At the r2SCAN meta-GGA level, a germanium dopant on a tellurium site (Ge_Te) in Bi2O2Te (No. 139) (1 in 5) shows a calculated widest gap near the Fermi level of 0.302 eV and a calculated gap between filled and empty levels of 0.302 eV. As measured, Nb2O5 (phase not stated) has a band gap of 3.4 eV (n-type). According to r2SCAN+D3(BJ), a selenium dopant on a niobium site (Se_Nb) in B-Nb2O5 (1 in 8) has a calculated widest gap near the Fermi level of 1.950 eV and a calculated gap between filled and empty levels of 0.556 eV. At the BEEF-vdW level, neutral zirconium on the hafnium site (Zr_Hf) (site 3 of 3) in Hf5ZrRu6 (No. 65) (36-atom cell, from the pure elements) (remark: doubtful: it includes the strain energy of another functional's geometry) shows a defect formation energy of 0.3 eV. At the DFT (PBEsol) level, the (010) surface of Mg2CdZnSe4 (Cm) (4.2 Å film) shows an electron affinity of 3.5 eV. At the DFT (PBEsol) level, Hf4TeSe3 (No. 5) shows a volume of 20 Å³/atom. According to HSE06@PBE, a sheet of SnGeSSe (P21/m) (2 layers) has a calculated band gap of 1.3 eV. At the DFT (PBEsol) level, a (100)-oriented WPt2Ni surface (No. 139) (3.8 Å film) shows a surface energy of 2.7 J/m2. According to HSE06 hybrid DFT, Cs substituting for Rb in Rb2NaHgF6 (I4/m) (10% Cs) (remark: doubtful: the average over energy may be far from the value at the Fermi level itself, and can even change the other way) has a density of states within about 0.4 eV of the Fermi level of 0.279 states/eV per atom. At the r2SCAN+rVV10 level, Na3CoO2 (No. 136) shows a largest spin moment on one atom of 1.757 μB. At the AM05 level, neutral rubidium on the silver site (Rb_Ag) in RbKAgP (No. 11) (32-atom cell, from the pure elements) (remark: doubtful: it includes the strain energy of another functional's geometry) shows a defect formation energy of 1.6 eV. According to r2SCAN meta-GGA, a ruthenium dopant on a chromium site (Ru_Cr) in cubic CrN (1 in 16) (remark: not the ground state) has a density of states within about 0.4 eV of the Fermi level of 0.394 states/eV per atom, a spin polarisation near the Fermi level of 93.27 %, a net spin moment of the cell of 44 μB and a largest spin moment on one atom of 2.637 μB. According to HSE06 hybrid DFT, a (110)-oriented NiGaO3 surface (No. 148) (8.0 Å film) has a largest spin moment on one atom of 0.986 μB.